Calculated properties

compound & case & theory & remark & result \\
\hline
Y-doped monoclinic HfO$_2$ (P21/c) with Y on 6.25% of cation sites and charge-compensating vacancies on 1.56% of O sites & clamped to the polar phase's (001) plane at -3% biaxial strain, in its own lowest orientation, one quasi-random Hf30Y2O63 cell & r2SCAN meta-GGA & not checked against measurements & computed E$_g$ (counting any defect levels) 4.06 eV \\
layered hexagonal AlN (layers constrained to be planar) co-doped with 8.33% Ca on the cation sublattice and 8.33% O on the anion sublattice & stress-free, one quasi-random Al44Ca4N44O4 cell & r2SCAN meta-GGA & the same calculation in HSE06 missed its lab check & computed E$_g$ (counting any defect levels) 3.53 eV \\
tetragonal (P42/nmc) Hf0.5Zr0.5O2 with Ge on 6.25% of the cation sites & clamped to the polar phase's (111) plane at -1% biaxial strain, in its own lowest orientation, one quasi-random Hf15Zr15Ge2O64 cell & HSE06 on r2SCAN+rVV10 geometries & not checked against measurements; the tetragonal cell is distorted, and is tetragonal only on average & computed E$_g$ (counting any defect levels) 5.93 eV \\
ZnO with 4.17% cation-site Be doping in the layered-hexagonal (h-BN-type) phase, layers held planar & stress-free, one quasi-random Zn46Be2O48 cell & r2SCAN+rVV10 & the same calculation in HSE06 missed its lab check & computed E$_g$ (counting any defect levels) 1.58 eV \\
polar orthorhombic (Pca21) HfO$_2$ with In on 12.5% of the cation sites and compensating vacancies on 3.12% of the O sites & stress-free, one quasi-random Hf28In4O62 cell & r2SCAN+rVV10 & not checked against measurements & computed E$_g$ (counting any defect levels) 3.87 eV \\
Ga-substituted Pbca Hf$_{0.5}$Zr$_{0.5}$O$_2$ (antipolar orthorhombic), Ga/(all cations) = 6.25%, compensating O vacancy site fraction = 1.56% & clamped to the polar phase's (111) plane at -1% biaxial strain, in its own lowest orientation, one quasi-random Hf15Zr15Ga2O63 cell & DFT-LDA & not checked against measurements & computed E$_g$ (counting any defect levels) 3.52 eV \\
polar orthorhombic (Pca21) Hf$_{0.5}$Zr$_{0.5}$O$_2$ with C on 12.5% of the cation sites & stress-free, one quasi-random Hf14Zr14C4O64 cell & HSE06 on r2SCAN+rVV10 geometries & not checked against measurements & computed E$_g$ (counting any defect levels) 4.87 eV \\
a bilayer of H-WSTe (Te-W-S from the bottom) on WSe2 in AbA CaC stacking & sites lettered from the bottom, anions in capitals, strained to a common lattice & DFT-LDA & not checked against measurements & computed E$_g$ 1.05 eV \\
monoclinic (P21/c) Hf0.5Zr0.5O2 with Al on 6.25% of the cation sites, Ce on 3.12% of the cation sites and compensating vacancies on 1.56% of the O sites & stress-free, one quasi-random Zr15Hf14Al2CeO63 cell & HSE06 on r2SCAN+rVV10 geometries & not checked against measurements & computed E$_g$ (counting any defect levels) 3.91 eV \\
monoclinic (P21/c) ZrO$_2$ where Gd and Sc occupy 6.25% and 6.25% of the cation sites and compensating vacancies occupy 3.12% of the O sites & stress-free, one quasi-random Zr28Gd2Sc2O62 cell & HSE06 hybrid DFT & not checked against measurements; 4f levels left out & computed E$_g$ (counting any defect levels) 5.31 eV \\
zinc blende GaN with Gd on 50% of the cation sites & stress-free, one quasi-random Ga24Gd24N48 cell & r2SCAN+rVV10 & the same calculation in HSE06 missed its lab check; 4f levels left out & computed E$_g$ (counting any defect levels) 1.86 eV \\
polar orthorhombic (Pca21) HfO$_2$ with Ce on 12.5% of the cation sites & stress-free, one quasi-random Hf28Ce4O64 cell, uniform polarization reversal with oxygen crossing the cation planes, through Pbcm & HSE06 on r2SCAN+rVV10 geometries & - & computed E$_g$ (at the transition state) 3.80 eV \\